Simulation summary

[r²SCAN] Zr2OsPdSb2 (#122): field gradient Vzz (Os) = 1.24 ×10²¹ V/m², field gradient's asymmetry (Os) = 0.00
[r²SCAN] La3Au2Zn9 (#71): field gradient Vzz (Au) = 17.6 ×10²¹ V/m², field gradient's asymmetry (Au) = 0.79, quadrupole coupling size (Au) = 232 MHz, highest NQR line (Au) = 128 MHz
[r²SCAN+U] Ba3NiRuIrO9 (#164): field gradient Vzz (Ir) = 8.78 ×10²¹ V/m², field gradient's asymmetry (Ir) = 0.00
[r²SCAN] CaLa2Mg5 (#139): field gradient Vzz (Ca) = 0.29 ×10²¹ V/m², field gradient's asymmetry (Ca) = 0.00, quadrupole coupling size (Ca) = 0.290 MHz, highest NQR line (Ca) = 0.062 MHz, field gradient Vzz (La) = -9.12 ×10²¹ V/m², field gradient's asymmetry (La) = 0.00
[r²SCAN] K3CaIr2O9 (#194): field gradient Vzz (Ir) = -8.20 ×10²¹ V/m², field gradient's asymmetry (Ir) = 0.00
[r²SCAN+rVV10] LiTl2IrCl6 (#164): field gradient Vzz (Ir) = 1.18 ×10²¹ V/m², field gradient's asymmetry (Ir) = 0.00, quadrupole coupling size (Ir) = 23.3 MHz, highest NQR line (Ir) = 11.7 MHz
[r²SCAN] Ba2IrIn6 (#164): field gradient Vzz (Ir) = -1.48 ×10²¹ V/m², field gradient's asymmetry (Ir) = 0.00
[r²SCAN+rVV10] AuIn5Te8 (#5): field gradient Vzz (Au) = 2.47 ×10²¹ V/m², field gradient's asymmetry (Au) = 0.07, quadrupole coupling size (Au) = 32.6 MHz, highest NQR line (Au) = 16.3 MHz